Calculated properties

| formula | system | method | remark | indium-115 quadrupolar coupling C_Q [MHz] | η (EFG) |
|---|---|---|---|---|---|
| InGaZnO4 (amorphous, low density, 5.24 g/cm³) | In atom (bonded to 4 O; to 5 O without the defect; 3.16 Å from the defect) at an O vacancy (charge +2; the missing O was bonded to 3 In and 1 Zn; nearest metals In at 2.4 Å, In at 2.6 Å, Zn at 2.8 Å, In at 3.2 Å and Zn at 3.3 Å) | DFT (r2SCAN) | such values missed their lab check, which had only other elements; a learned potential made the glass; includes a lasting rearrangement of the glass | 206 | 0.64 |